{"formula": "monoclinic arsenic tritelluride", "case": "P_{Te}, 4i site, CN = 3 (As), mean d = 2.80 Å", "xc": "r2SCAN+rVV10", "distance from the P atom to its nearest neighbour, As (charge -1) [Å]": 2.37, "displacement of the P atom from the lattice site (charge -1) [Å]": 0.29}